Simulation summary

r2SCAN ΔSCF on r2SCAN+rVV10 geometries predicts that a surface Ru atom (bonded to 6 Al and 4 Ru, and to Zn of the adsorbate; 0.1 Å above the adsorbate-free surface's top heavy atom; one of 2 alike) beside intact adsorbed ZnMe2 on clean RuAl(110) (at a coverage of 1.00/nm²) (remark: its lab check passed, but had no case like this; at best metastable, as a reacted form is lower) has a binding energy offset of the ruthenium 3d5/2 photoemission peak from the substrate's own peak of 0.12 eV, an initial-state term of ΔEB(Ru 3d5/2) relative to the substrate line of 0.22 eV and a relaxation contribution to the Ru 3d5/2 chemical shift with respect to the substrate peak of -0.10 eV.